First-principles data

Q: What does LAK on r2SCAN geometries give for BP (space group F-43m) doped with 6.7×10²⁰ cm⁻³ C occupying 1.56% of the B sublattice (periodically repeated neutral dopants, lattice constants fixed at the undoped r2SCAN values, no SOC) (remark: the same calculation in HSE06 missed its lab check; the mass is rough, as the band is strongly mixed)?
A: The electron conductivity effective mass is 0.380 m_0 and the unscreened Drude plasma energy is 1.56 eV.